- Al replacing Zn near the interface of an amorphous Al$_2$O$_3$ layer on amorphous InGaZn$_4$O$_7$, 6.9 Å into the amorphous InGaZn4O7 from interface 2, at a site bonded to 4 O: HISS (remark: one site in one model; shallow levels aren't counted) stable charge across the gap of amorphous InGaZn4O7 1 e